DFT results

Ag2TeSe (Cm)
functional: r2SCAN+rVV10
Se 4p orbital occupancy per atom: 4.6
occupied Se 4p band center relative to the Fermi level: -3.59 eV

Ni3MnSe6 (R3)
functional: r2SCAN
Ni 3d orbital occupancy per atom: 8.6
occupied Ni 3d band center relative to the Fermi level: -2.50 eV
Mn 3d orbital occupancy per atom: 5.4
occupied Mn 3d band center relative to the Fermi level: -3.39 eV
Se 4p orbital occupancy per atom: 4.5
occupied Se 4p band center relative to the Fermi level: -3.63 eV

tetragonal K2SeI6 (I4/m, no. 87)
functional: r2SCAN+rVV10
K 3p orbital occupancy per atom: 6.0
occupied K 3p band center relative to the valence band maximum: -13.07 eV
Se 4p orbital occupancy per atom: 3.6
I 5p orbital occupancy per atom: 5.3
occupied I 5p band center relative to the valence band maximum: -1.32 eV

orthorhombic CuPt6Rh5 (Immm, no. 71)
functional: r2SCAN
Rh 4d orbital occupancy per atom: 8.2
occupied Rh 4d band center relative to the Fermi level: -2.79 eV
Pt 5d orbital occupancy per atom: 8.9
occupied Pt 5d band center relative to the Fermi level: -3.74 eV
Cu 3d orbital occupancy per atom: 9.7
occupied Cu 3d band center relative to the Fermi level: -2.42 eV

tetragonal Cu2LaSiP (I4mm, no. 107)
functional: r2SCAN
La 5d orbital occupancy per atom: 2.3
occupied La 5d band center relative to the Fermi level: -3.61 eV
La 4f orbital occupancy per atom: 0.2
occupied La 4f band center relative to the Fermi level: -2.27 eV
Cu 3d orbital occupancy per atom: 9.7
occupied Cu 3d band center relative to the Fermi level: -3.93 eV

NbVCP (P63mc)
functional: r2SCAN
Nb 4d orbital occupancy per atom: 4.2
V 3d orbital occupancy per atom: 3.9
occupied V 3d band center relative to the Fermi level: -3.08 eV
C 2p orbital occupancy per atom: 3.3
occupied C 2p band center relative to the Fermi level: -4.64 eV
P 3p orbital occupancy per atom: 3.6

monoclinic C13H12BrN3O4 (Cc, no. 9)
functional: r2SCAN+rVV10
N 2p orbital occupancy per atom: 3.0
occupied N 2p band center relative to the valence band maximum: -5.16 eV
Br 4p orbital occupancy per atom: 5.0
occupied Br 4p band center relative to the valence band maximum: -1.85 eV

triclinic AgTeI3 (P1, no. 1)
functional: r2SCAN+rVV10
Ag 4d orbital occupancy per atom: 9.9
occupied Ag 4d band center relative to the valence band maximum: -3.01 eV
Te 5s orbital occupancy per atom: 1.9
occupied Te 5s band center relative to the valence band maximum: -11.33 eV
Te 5p orbital occupancy per atom: 3.7
occupied Te 5p band center relative to the valence band maximum: -3.26 eV